DFT results

a slab model of the orthorhombic Pca21 ZrO2 (001) surface (free-standing, 6 cation layers) (polar direction c, O → 2 F exchanges at a density of 1 per 27 Å² per surface, face signs follow the as-cut polarization) was studied in r2SCAN+rVV10 (remark: not checked against measurements; the film left that phase as it relaxed, and what it became depends on the search), where its effective coordination number in cation layer 1 (counted from the polarization's positive face) equals 6.1, its effective coordination number in cation layer 2 (counted from the polarization's positive face) equals 6.6, its effective coordination number in cation layer 3 (counted from the polarization's positive face) equals 6.7, its effective coordination number in cation layer 4 (counted from the polarization's positive face) equals 6.7, its effective coordination number in cation layer 5 (counted from the polarization's positive face) equals 6.6 and its effective coordination number in cation layer 6 (counted from the polarization's positive face) equals 6.1.